Computed values

Crystal; Case; Theory; Remark; ⟨d⟩ of the stretching bonds [Å]; Bond-parallel Cartesian force constant k_∥ between the two bonded atoms [eV/Å²]
α-cristobalite SiO2(101) with 4.9 single silanols per nm²; band of the Hf-N stretch of NH bonded to C and Hf (one mode per cell) at the reacting site after the step O-HfCl3* + MeNH2 → O-HfCl2(NHMe)* + HCl (earlier: HfCl4 binds at O-H and loses Cl as HCl), 1.6 nm² cell; r2SCAN+rVV10; the product may have lower forms; 2.050; 15.4